DFT results

Crystal; Case; Functional; Remark; Result
non-crystalline HfOF2; reaction Hf(NMe2)4* → Hf vacancy + Hf(NMe2)4(g) at a top Hf atom (originally bonded to 6 F), 1.39 nm² cell; r2SCAN+rVV10; "not checked against measurements; one site of one small amorphous model"; desorption energy of the volatile etch product 3.57 eV
clean GaAs (110) facet; "reaction In(CH3)3(g) → In(CH3)2* + CH3* (dissociative adsorption; In(CH3)2 goes to the As atom and CH3 to the Ga atom) at two bonded surface atoms (bare Ga and bare As), 1.35 nm² cell"; RPBE//r2SCAN+rVV10; not checked against measurements; "ΔE_ads before reaction (negative if bound) 0.17 eV; reaction energy ΔE, separated reactants → product -0.37 eV"
zinc-blende gallium(III) antimonide; niobium substitutional on gallium (Nb_Ga); DFT-HSE06; -; "minimum Nb–Sb interatomic distance in charge state 0 2.70 Å; off-center distance of the Nb dopant, charge state 0 0.12 Å"
a bilayer of GaSe-type GaInS2 (S-In-Ga-S from the bottom) on PtSe2 in AbC CbbC stacking; sites lettered from the bottom, anions in capitals, strained to a common lattice; DFT (LDA); not checked against measurements; "energy relative to AbC AccA stacking 80.09 meV per unit cell; vertical distance between the nearest atomic planes of adjacent layers 3.638 Å; change in electrostatic potential from the bottom vacuum to the top vacuum 359.5 mV"